Calculated properties

According to DFT-HSE06, Bi3O2SeSCl (space group I4mm) has a computed E_gap of 1.28 eV.